Calculated properties

- α-gallia, substitutional nitrogen on the oxygen site, defect charge +5, off-center N resembling an interstitial next to a vacancy, scattering by free carriers excluded, mean over crystal directions: HSE06 (partly with r²SCAN force constants) + T-matrix and Boltzmann transport (remark: the same calculation in r2SCAN missed its lab check on dopants that give free carriers; the defect's scattering is probably a little low) lattice heat conductivity for 1 × 10¹⁷ defects per cubic centimetre at 300 K 14.7 W/(m·K), phonon thermal conductivity at 300 K and a defect density of 1 × 10¹⁸ cm⁻³ 14.6 W/(m·K), lattice heat conductivity for 1 × 10¹⁹ defects per cubic centimeter at 300 K 13.6 W/(m·K), phononic thermal conductivity at 300 K with 1 × 10²⁰ defects per cubic centimeter 9.45 W/(m·K), κL at 300 K with 1 × 10²¹ defects/cm³ 4.42 W/(m·K)
- amorphous In-Zn-O with In:Zn = 1:5, Zn atom (bonded to 4 O; 1.93 Å from the defect) at an O vacancy (charge +2; the missing O was bonded to 1 In and 3 Zn; nearest metals Zn at 1.7 Å, Zn at 1.9 Å, Zn at 2.5 Å, In at 2.7 Å and Zn at 3.3 Å): LAK on r²SCAN geometries (remark: such values missed their lab check; a learned potential made the glass; includes a lasting rearrangement of the glass) ⁶⁷Zn NQCC (C_Q) 18.4 MHz
- AlH(CH₃) adsorbed on the CH₃O-precovered Al-terminated Al₃Ta(110) surface (8.6 CH₃O/nm²), in-plane cell area 1.4 nm²: rev-vdW-DF2 (remark: this method missed its lab check on clean surfaces; the surface itself rearranges; the layer rearranges into a lower form than its reference; an adsorbed state may be short-lived; the layer has a lower arrangement that the search missed) reaction energy for formation from Al(s) and CH₄(g) 0.53 eV, change in E_ads with respect to the pristine surface (positive = less strongly bound) 0.49 eV
- OH-covered bixbyite In₂O₃(111), bridging OH site density 3.4 per nm², reaction O-Sn(tBu)(NMe2)2* + H2O → O-Sn(tBu)(NMe2)(OH)* + HNMe2 (co-reactant's ligand exchange; following O-H* + Sn(tBu)(NMe2)3 → O-Sn(tBu)(NMe2)2* + HNMe2; the grafted Sn is bonded to one O of the surface), A = 1.78 nm² per surface cell: transition-state theory on rev-vdW-DF2//r²SCAN+rVV10 (remark: r2SCAN+rVV10 missed its lab check on barriers; a higher saddle may lie on the way) log10 of the rate constant in s⁻¹ from the adsorbed state at 300 °C 4.7, log10 of the rate constant in s⁻¹ from the adsorbed state at 400 °C 5.8
- rutile germanium oxide (#136), substitutional cadmium on the germanium site, charge 0, spin 1, about D2h symmetry, nucleus: Ge with 6 O at 1.87 to 1.89 Å, 3.46 Å from the atom with the most spin, mean of 4 alike: r²SCAN on HSE06 geometries ⁷³Ge NQCC (eQV_zz/h) 12.6 MHz, local spin population from Voronoi analysis -0.002 electrons
- 2H-aluminum nitride, substitutional yttrium on the aluminum site, charge +1, spin 1/2, about Cs symmetry, nucleus: Al with 4 N at 1.85 to 1.96 Å, 1.96 Å from the atom with the most spin: DD-PBE0 on HSE06 geometries (remark: the isotropic part lacks core polarization) ²⁷Al Fermi contact coupling A_iso -20.2 MHz, ²⁷Al dipolar hyperfine coupling b (A∥ = a_iso + 2b) 0.92 MHz
- transition state of the gas-phase protolysis Pt(MeCp)(CH3)3 + PH3 → Pt(CH3)3(PH2) + MeCpH, singlet path; MeCpH: 1-methylcyclopentadiene: ωB97X-D3(BJ) magnitude of ν_imag 1109 cm-1, C···P separation in the additional bonding contact between the reactants 4.44 Å, Mayer bond order of the extra carbon–phosphorus bond connecting the two reactant fragments 0.16, Hirshfeld group charge Q of the atoms originating from the first reactant 0.02 e
- reaction RhCp(CO)2* → RhCp(CO)* + CO* on Rh(211) precovered with 1.7 (Cp) per nm², in-plane cell area 1.78 nm²: harmonic transition-state theory on optB88-vdW//rev-vdW-DF2 (remark: the same calculation in rev-vdW-DF2 missed its lab check on clean surfaces' barriers; the layer rearranges into a higher form than its reference, and a lower one may exist; the search may have missed a lower arrangement of the layer; may be too fast, as any rise to the separated fragments isn't counted) log10 of the reactive sticking coefficient at 300 °C, neglecting site blocking by the layer 0.0
- Ni solute atom at the Σ3 (112) symmetric tilt grain boundary about [11̄0] in fcc Al, minimum-energy interstitial configuration, one solute per 0.78 nm²: DFT-r2SCAN (remark: this method missed its lab check; may depend on the cell's size) E_seg relative to a substitutional site in bulk Al (negative if bound) -0.65 eV
- gaseous CoCp(PH3), name: (cyclopentadienyl)(phosphine)cobalt: binary-encounter-Bethe (BEB) theory on Hartree-Fock orbitals with an ωB97M-V threshold (remark: not checked against measurements) total electron-impact ionization cross section Q_ion(8 eV) 0.208 Å²
- heavily Bi-doped diamond (Fd-3m, doping concentration 2.8 × 10²¹ cm⁻³, 1.56% of C lattice sites), periodically doped with neutral impurities, r2SCAN cell parameters from before doping, excluding SOC: HSE06 on r²SCAN geometries (remark: not checked against measurements) calculated bandgap of the undoped material 5.295 eV
- amorphous Ga-Zn-O with Ga:Zn = 1:5, O atom (bonded to 1 Ga and 3 Zn; 3.74 Å from the defect) at an O vacancy holding two H (charge 0; as two H on metals; the missing O was bonded to 1 Ga and 3 Zn; nearest metals Ga at 1.8 Å, Zn at 2.0 Å, Zn at 2.7 Å, Zn at 2.8 Å and Zn at 3.1 Å): HSE06 on r²SCAN geometries (remark: such values missed their lab check; a learned potential made the glass) C_Q (e²qQ/h) of ¹⁷O 2.50 MHz
- amorphous InGaZnO4, In atom (bonded to 4 O and 1 H; to 5 O without the defect; 1.85 Å from the defect) at an O vacancy holding one H (charge -1; as H on metal; the missing O was bonded to 2 In, 1 Ga and 1 Zn; nearest metals In at 1.8 Å, Zn at 1.9 Å, Ga at 2.3 Å, In at 2.6 Å and Zn at 3.0 Å): HSE06 on r²SCAN geometries (remark: such values missed their lab check, which had only other elements; a learned potential made the glass; it may ionize in a larger cell; metals trap two of the electrons, and in HSE06 such forms are almost never as stable as charge +1; the sign means little, as η is near 1) quadrupole coupling constant C_Q of ¹¹⁵In 210 MHz
- amorphous In-Ga-Zn oxide (In:Ga:Zn = 1:3:6), Zn atom (bonded to 5 O at 1.96 to 2.33 Å), defect-free, quenched sample 5: HSE06 on r²SCAN geometries (remark: such values missed their lab check; a learned potential made the glass) ⁶⁷Zn NQCC (C_Q) 11.8 MHz
- amorphous 3:1:2 indium-gallium-zinc oxide, 13 O atoms (those within 4 Å of the defect) at an O vacancy (charge 0; the missing O was bonded to 3 In; nearest metals In at 1.9 Å, In at 1.9 Å, In at 2.3 Å, Zn at 3.5 Å and Zn at 3.5 Å): DFT-r2SCAN (remark: not checked against measurements; a learned potential made the glass) average initial-state O 1s BE shift vs. the same atoms in the defect-free cell 0.00 eV
- H/Ru(0001) (1 ML, fcc hollow), Si atom (bonded to 2 F and H, and to 3 Ru of the surface) of intact adsorbed SiF2, surface coverage 0.99 nm⁻²: PBEsol ΔSCF on r²SCAN+rVV10 geometries (remark: its lab check passed, but had no case like this; a bond of the surface opens) Si 2p3/2 BE (vs. EF, one-point calibration to experiment) 101.15 eV
- the second transition state in the aqueous cleavage of the Al-P bond of Al(OH)2(H2O)-PH2 (a cluster model of AlP) by H3PO4, 3 further explicit waters, etchant at 1 mol/L, a path on which the metal first binds the new group; at this point: 3 H transfers: ωB97M-V/SMD//B3LYP-D4 Wiberg bond index (WBI) for the Al-P bond to the departing group 0.81, intrinsic atomic orbital (IAO) charge on the Al center 1.30 e, intrinsic atomic orbital (IAO) charge of the departing phosphorus -0.37 e
- Ir₅₀Ti₅₀ (amorphous), liquid-quenched: DFT-PBEsol (remark: a learned potential made the glass) gravimetric density 13.0 g/cm³
- monoclinic zirconium oxide, interstitial fluorine adjacent to substitutional nitrogen on the oxygen site, charge -1, spin 1/2, on the O site with 3 Zr at a mean 2.09 Å, about C1 symmetry, nucleus: Zr with 7 O at 2.05 to 2.29 Å, 4.4 Å from the atom with the most spin: r²SCAN on HSE06 geometries (remark: this charge is never the stable one) ⁹¹Zr quadrupole coupling constant CQ -29.4 MHz, local spin population from Voronoi analysis 0.005 electrons
- TiAl (titanium aluminide) (#123), isolated 2.31 nm thick (111) slab, 10 atomic layers thick, transport along [112̄] at 300 K, indices refer to the four-atom unit cell: PBEsol on rescaled r²SCAN geometries (remark: not checked against measurements; a lower magnetic state may have been missed; functionals differ widely on its moments) width-normalised ballistic conductance for a chemical potential shift of -0.2 eV 16.1 G₀/nm, width-normalised ballistic conductance for a chemical potential shift of -0.1 eV 15.5 G₀/nm, width-normalised ballistic conductance for a chemical potential shift of +0.1 eV 14.6 G₀/nm, width-normalised ballistic conductance for a chemical potential shift of +0.2 eV 15.2 G₀/nm
- Co substituting for Cu at the Σ5 (310)[001] symmetric tilt grain boundary in θ-CuAl2, solute coverage 1.1 atoms/nm²: PBEsol + Landauer transport (remark: the same calculation in r2SCAN missed its lab check on pure metals' clean boundaries; may include another fault beside the boundary; may not be converged) solute-induced increase in specific grain boundary resistance 0.047 fΩ m², specific resistance (resistance × area) 0.494 fΩ m², mean electron reflection probability 32.1 %, Landauer–Büttiker conductance per unit area 0.6496 ×10¹⁵ S/m²
- sublimation Mg2(tBu)4(s) → Mg2(tBu)4(g), molecular crystal, SG P21/c, 4 f.u./primitive cell: r²SCAN+rVV10//rev-vdW-DF2 (remark: the same calculation in rev-vdW-DF2 missed its lab check on differences between like compounds) sublimation energy excluding zero-point and thermal contributions 130.6 kJ/mol, Δ_subH at 298 K (approximated by static Δ_subE − 2RT) 125.6 kJ/mol
- bare InAs (110) substrate, C atom (in CH3; bonded to 3 H, and to In of the surface) of the adsorbed product of the step InMe3 → InMe2* + Me*, surface coverage 0.64 nm⁻²: r²SCAN ΔSCF on r²SCAN+rVV10 geometries (remark: its lab check passed, but had no case like this; the product may have lower forms) EB(C 1s) (adsorbate-free surface E_vac = 0, calibrated to one experimental line) 287.77 eV
- vapor-phase oxidative addition of HF at the metal center of Ru(dmbd)(CO)₂ leading to RuH(dmbd)F(CO)₂, dmbd: 2,3-dimethylbutadiene: PBE0-D3(BJ)//ωB97X-D3(BJ) (remark: the same calculation in ωB97M-V missed its lab check on activation energies; part of the path wasn't followed, so the barrier may be higher) 298 K activation enthalpy for the singlet channel measured from the separated-reactant asymptote 79.7 kJ/mol